Task: estimate the PET-MAD-S 1.6 (machine-learned potential) result for tetragonal Au$_{3}$Ca$_{4}$Sb (I4/mmm).
Answer: lowest zone-center optical phonon frequency (negative if imaginary) 39.54 cm⁻¹

Q: What does DFT (PBEsol) give for cubic BiInTi$_{6}$ (Pm-3)?
A: The lowest zone-center optical phonon frequency (negative if imaginary) is 78.12 cm⁻¹.

Task: estimate the PET-OMat-S (machine-learned potential) result for monoclinic HgPbS$_{3}$SeZn$_{2}$ (Cm).
Answer: lowest zone-center optical phonon frequency (negative if imaginary) 15.75 cm⁻¹

Q: What does DFT-LDA give for Fe7Al (I4/mmm)?
A: The lowest zone-center optical phonon frequency (negative if imaginary) is 190.4 cm⁻¹.

Task: estimate the PET-OMat-S (machine-learned potential) result for monoclinic Hf$_{2}$OsSi$_{2}$ (C2/m).
Answer: lowest zone-center optical phonon frequency (negative if imaginary) 89.29 cm⁻¹

Task: estimate the DFT (PBEsol) result for tetragonal Cu$_{2}$MgSe$_{4}$Si (I-42m).
Answer: lowest zone-center optical phonon frequency (negative if imaginary) 52.90 cm⁻¹

Task: estimate the PET-MAD-S 1.6 (machine-learned potential) result for monoclinic Ca$_{3}$Ga$_{4}$Si$_{2}$ (C2/m).
Answer: lowest zone-center optical phonon frequency (negative if imaginary) 58.33 cm⁻¹

Task: estimate the hybrid DFT (HSE06) result for hexagonal AsC$_{2}$InTa$_{4}$ (P-6m2).
Answer: lowest zone-center optical phonon frequency (negative if imaginary) 72.67 cm⁻¹

Task: estimate the PET-OMat-S (machine-learned potential) result for MgTa2S4 (Pnnm).
Answer: lowest zone-center optical phonon frequency (negative if imaginary) 46.83 cm⁻¹

Q: What does PET-OMat-S (machine-learned potential) give for tetragonal AlCoCuRu (P4mm)?
A: The lowest zone-center optical phonon frequency (negative if imaginary) is 168.6 cm⁻¹.

Task: estimate the rev-vdW-DF2 result for CO2-III (Cmce).
Answer: lowest zone-center optical phonon frequency (negative if imaginary) 60.07 cm⁻¹

Q: What does PET-OMat-S (machine-learned potential) give for hexagonal AuCu$_{2}$Ni$_{3}$ (P6/mmm)?
A: The lowest zone-center optical phonon frequency (negative if imaginary) is -45.57 cm⁻¹.

Q: What does DFT (PBEsol) give for hexagonal Ge$_{2}$Ir$_{6}$Si (P-62m)?
A: The lowest zone-center optical phonon frequency (negative if imaginary) is 35.56 cm⁻¹.

Q: What does PET-OMat-S (machine-learned potential) give for rhombohedral AlTe$_{6}$Ti$_{3}$ (R-3)?
A: The lowest zone-center optical phonon frequency (negative if imaginary) is 57.36 cm⁻¹.

Q: What does DFT (PBEsol) give for tetragonal Ag$_{4}$Nb (I4/m)?
A: The lowest zone-center optical phonon frequency (negative if imaginary) is 118.5 cm⁻¹.

Q: What does DFT (PBEsol) give for orthorhombic IrMnZn$_{4}$ (Immm) (remark: not the ground state)?
A: The lowest zone-center optical phonon frequency (negative if imaginary) is 45.56 cm⁻¹.